## CaZn4Al2 [I4/mmm], Cd substituting for Al, 1 in 8
DFT-HSE06 results
mean density of states in a window of roughly ±0.4 eV centred on EF: 0.321 states/eV per atom

## Ni4S, (001) film, about 10 Å thick
rMS-RPBEl results
theoretical band-gap energy: 0.00 eV

## Rh7ScCa2P3 [I-4m2], Ca-site Ti (Ti_Ca), 1 in 4
DFT-HSE06 results
mean density of states in a window of roughly ±0.4 eV centred on EF: 0.443 states/eV per atom

## Ca2AgCu3P4 [P-4m2], Sb substituting for P (site 3 of 3), 12.5% Sb
DFT-PBEsol results
reflectance R at λ = 589 nm: 42.00 %
optical constant n at 589 nm: 3.166
optical constant n at 193 nm: 1.547
k at 193 nm: 1.881

## alpha-Cu2As2O7
DFT-r2SCAN results
remark: not the ground state
unit-cell parameter a: 7.347 Å
cell length b: 8.217 Å
c-axis lattice parameter: 9.838 Å

## Zn2AuBaSi [I4mm], Zn-site In (In_Zn), 1 in 10
DFT-r2SCAN results
mean density of states in a window of roughly ±0.4 eV centred on EF: 0.358 states/eV per atom

## Al3GaB2P6 [C2], P-site As (As_P) (next to 2 Al and 2 B), 1 in 18
DFT-HSE06 results
remark: doubtful: it includes the strain energy of another functional's geometry
energy of substitution: 0.29 eV

## Y5Rh2Pd [Fmmm], neutral Rh interstitial, 32-atom cell
MVS results
mean density of states in a window of roughly ±0.4 eV centred on EF: 0.751 states/eV per atom